Crystal & Symmetry & Method & Remark & Formation energy [eV/atom] \\
\hline
Ir2GaSn & P-6m2 & PET-OMAD-S (machine-learned potential) & - & -0.17 \\
BaPbHf$_2$O$_6$ & I4mm, No. 107 & PBE & - & -3.03 \\
CuAlMo$_2$S$_8$ & P2, No. 3 & PBEsol & - & -0.49 \\
BaSrHf2O6 & Amm2 & SevenNet-l3i5+D3(BJ) (machine-learned potential) & doubtful & -3.47 \\
NaLiAs2Se4 & Cm & PET-OMat-S (machine-learned potential) & - & -0.53 \\
BeZn3S4 & P3m1 & PBEsol & - & -0.85 \\
AsGa2AlP4 & P-4m2 & PET-OMAD-S (machine-learned potential) & - & -0.16 \\
LaCu$_2$AlO$_4$ & C2/m, No. 12 & SevenNet-l3i5+D3(BJ) (machine-learned potential) & - & -2.03 \\